DFT results

Task: estimate the CHGNet 0.3.0 (machine-learned potential) result for ZnCdNi4O8 [I-4m2, no. 119].
Answer: compression modulus 107 GPa

Q: What does GGA-PBE give for K2NaAlP2 [Ibam, no. 72]?
A: The compression modulus is 25 GPa.

Task: estimate the PET-MAD-S 1.6 (machine-learned potential) result for Ca2Mg4As3N [Cm, no. 8].
Answer: compression modulus 50 GPa

Task: estimate the PET-OMat-S (machine-learned potential) result for Y2ScAl2InN6 [C2/m, no. 12].
Answer: compression modulus 131 GPa

Task: estimate the PET-OMat-S (machine-learned potential) result for Mo3CrN4 [P-6m2].
Answer: compression modulus 321 GPa

Q: What does GGA-PBEsol give for Ga4AlP5 [R3m, no. 160]?
A: The compression modulus is 86 GPa.

Q: What does PET-OMat-S (machine-learned potential) give for TiWAl4 [Amm2, no. 38]?
A: The compression modulus is 124 GPa.

Q: What does SevenNet-0 (machine-learned potential) give for Mg4Sn2SiGeN8 [P1]?
A: The compression modulus is 137 GPa.

Task: estimate the MACE-MPA-0 (machine-learned potential) result for Tl3VSe3S [R3m, no. 160].
Answer: compression modulus 24 GPa

Q: What does PET-OMat-S (machine-learned potential) give for Ta3VNb2N6 [P31m, no. 157]?
A: The compression modulus is 297 GPa.

Q: What does GGA-PBE give for HfZr2TiN4 [P4/mmm, no. 123]?
A: The compression modulus is 258 GPa.

Task: estimate the GGA-PBE result for RuNiAl2 [P4/mmm, no. 123].
Answer: compression modulus 175 GPa

Q: What does LDA give for Sb4SeTe5 [C2/m, no. 12]?
A: The compression modulus is 44 GPa.

Task: estimate the GGA-PBEsol result for Hg3PbS4 [Pm-3m, no. 221].
Answer: compression modulus 74 GPa

Task: estimate the MACE-MPA-0 (machine-learned potential) result for FeNi2LiAl2 [Pm, no. 6].
Answer: compression modulus 108 GPa

Q: What does SevenNet-0 (machine-learned potential) give for Hf4CN3 [C2/m, no. 12]?
A: The compression modulus is 255 GPa.

Task: estimate the LDA result for SnGeSSe [Pmn2_1, no. 31].
Answer: compression modulus 40 GPa

Q: What does MACE-MPA-0 (machine-learned potential) give for ZrPtSi2 [Pmn2_1, no. 31]?
A: The compression modulus is 150 GPa.

Q: What does PET-MAD-S 1.6 (machine-learned potential) give for In3Ga2Te3Se2 [C2/m, no. 12]?
A: The compression modulus is 45 GPa.

Q: What does GGA-PBEsol give for In4AsP2Sb [P-42m]?
A: The compression modulus is 56 GPa.

Task: estimate the SevenNet-l3i5 (machine-learned potential) result for K2NaSbS4 [I-42m, no. 121].
Answer: compression modulus 16 GPa

Q: What does PET-OMat-S (machine-learned potential) give for WMoN2 [P3m1]?
A: The compression modulus is 368 GPa.

Q: What does GGA-PBEsol give for RuIrPtNiAl4 [Pmmm, no. 47]?
A: The compression modulus is 212 GPa.

Q: What does PET-MAD-S 1.6 (machine-learned potential) give for Zr2TaAu [Ama2, no. 40]?
A: The compression modulus is 131 GPa.

Task: estimate the MACE-MPA-0 (machine-learned potential) result for CdAl7 [P2/m].
Answer: compression modulus 76 GPa

Q: What does GGA-PBEsol give for Ga4Sb3Bi [Pmm2, no. 25]?
A: The compression modulus is 49 GPa.

Q: What does GGA-PBE give for MoSi2C3 [P3m1, no. 156]?
A: The compression modulus is 213 GPa.

Task: estimate the PET-OMat-S (machine-learned potential) result for In5P2AsSb2 [Cm, no. 8].
Answer: compression modulus 46 GPa

Q: What does PBE+D3 give for Cd4SeS3 [P-43m]?
A: The compression modulus is 57 GPa.

Task: estimate the PET-OMat-S (machine-learned potential) result for Al6AsP3Sb2 [C2, no. 5].
Answer: compression modulus 66 GPa

Q: What does r²SCAN give for AlSb [F-43m, no. 216]?
A: The compression modulus is 56 GPa.
When it is measured, the bulk modulus is 58 GPa (zincblende).

Q: What does PET-OMat-S (machine-learned potential) give for Al6AsP2Sb3 [Cm, no. 8]?
A: The compression modulus is 58 GPa.